First-principles data

gaseous Mo(CO)4(py), name: tetracarbonyl(pyridine)molybdenum
functional: binary-encounter-Bethe (BEB) theory on Hartree-Fock orbitals with an ωB97M-V threshold
remark: not checked against measurements
maximum total ionisation cross section by electron impact: 27.6 Å²
energy of the electron-impact ionisation cross-section maximum: 84 eV

gaseous Nb(vinyl)F4, name: tetrafluoro(vinyl)niobium
functional: binary-encounter-Bethe (BEB) theory on G0W0 levels//ωB97X-D3(BJ)
remark: not checked against measurements
maximum total ionisation cross section by electron impact: 13.5 Å²
energy of the electron-impact ionisation cross-section maximum: 98 eV

gaseous MoCl4(thf)2, name: tetrachlorobis(tetrahydrofuran)molybdenum
functional: binary-encounter-Bethe (BEB) theory on G0W0 levels//ωB97X-D3(BJ)
remark: not checked against measurements
maximum total ionisation cross section by electron impact: 46.4 Å²
energy of the electron-impact ionisation cross-section maximum: 71 eV

gaseous nPrCOOH, name: butyric acid
functional: binary-encounter-Bethe (BEB) theory on G0W0 levels//ωB97X-D3(BJ)
remark: this method missed its lab check
maximum total ionisation cross section by electron impact: 13.6 Å²

gaseous RhCp(C2Me2), name: (2-butyne)(cyclopentadienyl)rhodium
functional: binary-encounter-Bethe (BEB) theory on G0W0 levels//ωB97X-D3(BJ)
remark: not checked against measurements
maximum total ionisation cross section by electron impact: 30.8 Å²
energy of the electron-impact ionisation cross-section maximum: 71 eV

gaseous SrCp2, name: bis(cyclopentadienyl)strontium
functional: binary-encounter-Bethe (BEB) theory on Hartree-Fock orbitals with an ωB97M-V threshold
remark: this method missed its lab check
maximum total ionisation cross section by electron impact: 25.6 Å²

gaseous Ga(OH)3, name: trihydroxogallium
functional: binary-encounter-Bethe (BEB) theory on Hartree-Fock orbitals with an ωB97M-V threshold
remark: this method missed its lab check
maximum total ionisation cross section by electron impact: 7.93 Å²

gaseous SnF(NH2)3, name: triamidofluorotin
functional: binary-encounter-Bethe (BEB) theory on Hartree-Fock orbitals with an ωB97M-V threshold
remark: this method missed its lab check
maximum total ionisation cross section by electron impact: 11.6 Å²

gaseous EtCOMe, name: 2-butanone
functional: binary-encounter-Bethe (BEB) theory on G0W0 levels//ωB97X-D3(BJ)
remark: this method missed its lab check
maximum total ionisation cross section by electron impact: 12.3 Å²

gaseous As(NCO)3, name: tris(isocyanato)arsine
functional: binary-encounter-Bethe (BEB) theory on G0W0 levels//ωB97X-D3(BJ)
remark: this method missed its lab check
maximum total ionisation cross section by electron impact: 16.6 Å²

gaseous P(SH), name: (sulfanyl)phosphorus
functional: binary-encounter-Bethe (BEB) theory on Hartree-Fock orbitals with an ωB97M-V threshold
remark: this method missed its lab check; a ground state's spin is unsure
maximum total ionisation cross section by electron impact: 7.74 Å²

gaseous CrOCl4, name: tetrachlorooxochromium
functional: binary-encounter-Bethe (BEB) theory on G0W0 levels//ωB97X-D3(BJ)
remark: not checked against measurements; spin-contaminated
maximum total ionisation cross section by electron impact: 18.0 Å²
energy of the electron-impact ionisation cross-section maximum: 76 eV

gaseous OsS3, name: osmium trisulfide
functional: binary-encounter-Bethe (BEB) theory on G0W0 levels//ωB97X-D3(BJ)
remark: not checked against measurements
maximum total ionisation cross section by electron impact: 17.0 Å²
energy of the electron-impact ionisation cross-section maximum: 62 eV

gaseous Y(vinyl)Cl2, name: dichloro(vinyl)yttrium
functional: binary-encounter-Bethe (BEB) theory on G0W0 levels//ωB97X-D3(BJ)
remark: not checked against measurements
maximum total ionisation cross section by electron impact: 16.6 Å²
energy of the electron-impact ionisation cross-section maximum: 68 eV

gaseous GeCl2(CO), name: carbonyldichlorogermanium
functional: binary-encounter-Bethe (BEB) theory on G0W0 levels//ωB97X-D3(BJ)
remark: this method missed its lab check
maximum total ionisation cross section by electron impact: 13.4 Å²

gaseous BMe2(NHtBu), name: (tert-butylamino)dimethylborane
functional: binary-encounter-Bethe (BEB) theory on G0W0 levels//ωB97X-D3(BJ)
remark: this method missed its lab check
maximum total ionisation cross section by electron impact: 22.6 Å²

gaseous BMe2(PH3), name: dimethyl(phosphine)boron
functional: binary-encounter-Bethe (BEB) theory on Hartree-Fock orbitals with an ωB97M-V threshold
remark: this method missed its lab check
maximum total ionisation cross section by electron impact: 13.3 Å²

gaseous SiF2(SMe), name: difluoro(methanethiolato)silicon
functional: binary-encounter-Bethe (BEB) theory on G0W0 levels//ωB97X-D3(BJ)
remark: this method missed its lab check
maximum total ionisation cross section by electron impact: 11.5 Å²

gaseous Ti(MeCp)Br3, name: tribromo(methylcyclopentadienyl)titanium
functional: binary-encounter-Bethe (BEB) theory on G0W0 levels//ωB97X-D3(BJ)
remark: not checked against measurements
maximum total ionisation cross section by electron impact: 31.0 Å²
energy of the electron-impact ionisation cross-section maximum: 66 eV

gaseous Fe(CO)3(PF3), name: tricarbonyl(trifluorophosphine)iron
functional: binary-encounter-Bethe (BEB) theory on Hartree-Fock orbitals with an ωB97M-V threshold
remark: not checked against measurements; its ionization threshold is unsure; a ground state's spin is unsure
maximum total ionisation cross section by electron impact: 15.3 Å²
energy of the electron-impact ionisation cross-section maximum: 108 eV

gaseous SiClBr2, name: dibromochlorosilyl radical
functional: binary-encounter-Bethe (BEB) theory on Hartree-Fock orbitals with an ωB97M-V threshold
remark: this method missed its lab check
maximum total ionisation cross section by electron impact: 13.5 Å²

gaseous Al(NEtMe2), name: (ethyldimethylamine)aluminium
functional: binary-encounter-Bethe (BEB) theory on G0W0 levels//ωB97X-D3(BJ)
remark: this method missed its lab check
maximum total ionisation cross section by electron impact: 19.4 Å²

gaseous TiEt4, name: tetraethyltitanium
functional: binary-encounter-Bethe (BEB) theory on G0W0 levels//ωB97X-D3(BJ)
remark: not checked against measurements
maximum total ionisation cross section by electron impact: 30.1 Å²
energy of the electron-impact ionisation cross-section maximum: 70 eV

gaseous CrOF4, name: tetrafluorooxochromium
functional: binary-encounter-Bethe (BEB) theory on G0W0 levels//ωB97X-D3(BJ)
remark: not checked against measurements
maximum total ionisation cross section by electron impact: 9.34 Å²
energy of the electron-impact ionisation cross-section maximum: 118 eV